First-principles data

r²SCAN run on CuI (space group F-43m), [110] tensile deformation with full transverse and shear relaxation finished: volume change at 15% tensile strain = 3.6 %
r²SCAN run on Al₃Sc (space group Pm-3m), L1_2 structure, uniaxial tension along [210], all other stress components relaxed finished: volume change at 15% tensile strain = 8.3 %, volume change at 17.5% tensile strain = 9.4 %, volume change at 18.8% tensile strain = 9.9 %, volume change at 20% tensile strain = 9.7 %
r²SCAN run on Zr (space group P6₃/mmc), [2-1-10] tensile deformation with full transverse and shear relaxation finished: volume change at 1% tensile strain = 0.4 %, volume change at 2.5% tensile strain = 1.0 %, volume change at 3.8% tensile strain = 1.4 %, volume change at 4.4% tensile strain = 1.5 %, volume change at 5% tensile strain = 1.5 %, volume change at 5.3% tensile strain = 1.5 %
r²SCAN run on CaO (space group Fm-3m), [110] tensile deformation with full transverse and shear relaxation (remark: past the first instability in r2SCAN) finished: volume change at 17.5% tensile strain = 11.1 %, volume change at 20% tensile strain = 13.0 %, volume change at 22.5% tensile strain = 15.0 %, volume change at 25% tensile strain = 17.2 %, volume change at 27.5% tensile strain = 19.3 %, volume change at 30% tensile strain = 21.6 %
GGA-PBEsol run on CoFe (space group Pm-3m), [111] tensile deformation with full transverse and shear relaxation finished: volume change at 1% tensile strain = 0.6 %, volume change at 2.5% tensile strain = 1.4 %, volume change at 5% tensile strain = 2.7 %, volume change at 7.5% tensile strain = 4.1 %, volume change at 10% tensile strain = 5.3 %, volume change at 12.5% tensile strain = 6.6 %
r²SCAN run on Mo₅Si₃ (space group I4/mcm), structure type W₅Si₃, tensile axis ∥ [100], other σij = 0 finished: volume change at 1% tensile strain = 0.4 %, volume change at 2.5% tensile strain = 1.1 %, volume change at 5% tensile strain = 2.2 %, volume change at 7.5% tensile strain = 3.2 %, volume change at 10% tensile strain = 4.3 %, volume change at 12.5% tensile strain = 5.3 %
r²SCAN run on TiO2 (space group P42/mnm), rutile-type structure, in shear on (110) along [001], other stresses relaxed (remark: past the first instability in r2SCAN) finished: relative volume change at 3.5% shear strain = 0.0 %, relative volume change at 7% shear strain = 0.1 %, relative volume change at 10.5% shear strain = 0.3 %, relative volume change at 14% shear strain = 0.5 %, relative volume change at 17.5% shear strain = 0.8 %, relative volume change at 21% shear strain = 1.1 %
r²SCAN run on RuSi (space group Pm-3m), [211] tensile deformation with full transverse and shear relaxation (remark: past the first instability in r2SCAN) finished: volume change at 7.5% tensile strain = 3.1 %, volume change at 10% tensile strain = 4.3 %, volume change at 12.5% tensile strain = 5.4 %, volume change at 15% tensile strain = 6.5 %, volume change at 17.5% tensile strain = 7.7 %, volume change at 20% tensile strain = 8.8 %